First-principles data

tetragonal Al₃Ru₂ [I4/mmm], C at a vacancy of Al near Al on Ru's site
functional: r²SCAN
remark: not checked against measurements
formation energy relative to that of interstitial C next to a vacancy of Ru: -0.44 eV